Calculated properties

amorphous InGaZnO4 of low density (4.75 g/cm³), O atom (bonded to 1 In, 1 Ga and 1 Zn; 2.97 Å from the defect) at an O vacancy (charge +2; the missing O was bonded to 2 In and 1 Ga; nearest metals Ga at 1.7 Å, In at 2.5 Å, In at 2.7 Å, Zn at 3.1 Å and In at 3.4 Å) | HSE06 on r²SCAN geometries (remark: such values missed their lab check; a learned potential made the glass) | electric quadrupole coupling constant C_Q of the O-17 nucleus: 4.81 MHz